Calculated properties

formula, symmetry, case, functional, remark, surface energy per unit area [J m-2]
D024 TiPt3, P63/mmc, (20-21) surface, DFT-r2SCAN, -, 2.21
BaZn₂(BO₃)₂, P2₁2₁2₁, (011) face, DFT-r2SCAN, perhaps lowered by a distortion, 0.84
Ti4MoTe4, I4/m, (130) surface, r²SCAN+rVV10, -, 0.56
Sn₃GeO₅, P2₁, (101) face, DFT-r2SCAN, -, 0.17
Hf₃ZrN₄, P6₃/mmc, (10-11) face, DFT-r2SCAN, -, 2.23
Nb₂Co, I4/mcm, "(312) face, no spin", DFT-r2SCAN, -, 2.72
Li₂ZnGeO₄ (lithium zinc germanate), Pc, (010) face, DFT-r2SCAN, -, 0.90
Ta₆Mo, C2/m, (201) face, DFT-r2SCAN, -, 2.80